Computed values

Task: estimate the HSE06 result for the point defect Mo_W in cubic TiTa6W in Pm-3 (1-in-4 replacement).
Answer: density of states within about 0.4 eV of the Fermi level 0.649 states/eV per atom

Q: What does HSE06 give for the point defect Ti_Hf in orthorhombic HfWSi in Pnma (1-in-8 replacement)?
A: The density of states within about 0.4 eV of the Fermi level is 0.313 states/eV per atom.

Task: estimate the r²SCAN result for rhombohedral Ti16Ta4Al8C11Cl in R3m.
Answer: density of states within about 0.4 eV of the Fermi level 0.359 states/eV per atom

Q: What does r2SCAN+SOC give for the point defect Ga_In in cubic Sr6In2NF in Fm-3m (1-in-8 replacement)?
A: The density of states within about 0.4 eV of the Fermi level is 0.606 states/eV per atom.

Task: estimate the optPBE-vdW result for the point defect Cd_Sn in trigonal IrSn in P-3m1 (1-in-18 replacement).
Answer: density of states within about 0.4 eV of the Fermi level 0.441 states/eV per atom

Q: What does PBEsol give for orthorhombic Sn4Sb2TeSe in Fmm2?
A: The density of states within about 0.4 eV of the Fermi level is 0.446 states/eV per atom.

Task: estimate the HSE06 result for MgCu2-type YbPt2.
Answer: density of states within about 0.4 eV of the Fermi level 0.538 states/eV per atom

Task: estimate the PBEsol result for the point defect Ag_Au in monoclinic Zr2AuAl2 in C2/m (1-in-6 replacement).
Answer: density of states within about 0.4 eV of the Fermi level 0.630 states/eV per atom

Q: What does r2SCAN+SOC give for trigonal Ta6CoSn2 in P31m?
A: The density of states within about 0.4 eV of the Fermi level is 0.567 states/eV per atom.

Task: estimate the HSE06 result for the point defect V_W (q = 0) (next to 2 Mo, 4 Ta and 2 W) in monoclinic Ta2W3Mo2 in C2/m (28-atom simulation cell).
Answer: density of states within about 0.4 eV of the Fermi level 0.473 states/eV per atom

Task: estimate the r2SCAN+SOC result for the point defect Ti_Zr in trigonal Hf3Zr3VBi2 in P31m (1-in-9 replacement) (remark: doubtful: the cells may differ in a second way, such as a distortion that only some of them made, so their differences needn't come from the stated change).
Answer: density of states within about 0.4 eV of the Fermi level 0.737 states/eV per atom

Q: What does optB88-vdW give for monoclinic PtNb2Te6 in C2/m?
A: The density of states within about 0.4 eV of the Fermi level is 0.299 states/eV per atom.